Calculated properties

r2SCAN+rVV10 gives a rearranged m-HfO2(001) slab with HCl adsorbed on the bare surface at an areal density of 11.4 nm⁻² (lateral cell area of 1.05 nm²) (remark: a rebuilt layer, which a real surface needn't reach) an average Bader charge before modification on lifted surface Hf bonded to 4 added Cl of 2.65 e, a post-modification mean Bader charge, lifted surface Hf bonded to 4 added Cl of 2.56 e, an average length on the unmodified surface of the back bonds to O that stay intact, for surface Hf later lifted and bonded to 4 added Cl of 1.927 Å and a final mean length of the Hf–O back bonds that survive modification, for surface Hf lifted and bonded to 4 added Cl of 2.184 Å.